{"compound": "Pd2InSb", "space_group": "P21/c, #14", "system": "(001) face, 9.2 Å film", "method": "hybrid DFT (HSE06)", "remark": "doubtful: it includes the strain energy of another functional's geometry", "surface formation energy [J/m2]": 1.16}
{"compound": "RbNaMgO2", "space_group": "C2/c", "system": "(001) surface, 6.9 Å film", "method": "hybrid DFT (HSE06)", "surface formation energy [J/m2]": 0.73}